compound	symmetry	theory	rigidity modulus [GPa]	elastic modulus (E) [GPa]	experimental value
Ti₂V₂Co	I4/mmm, no. 139	r2SCAN meta-GGA	63	168	-
moganite (silicon dioxide)	-	r2SCAN+rVV10	33	75	SiO2 (amorphous, fused quartz): Young's modulus = 73 GPa; SiO2 (amorphous, silica glass): shear modulus = 31.2 GPa
LaEuMg4	F-43m	r2SCAN+rVV10	21	51	-
Ag₂GeSeS₂	Cc, no. 9	r2SCAN+rVV10	13	35	-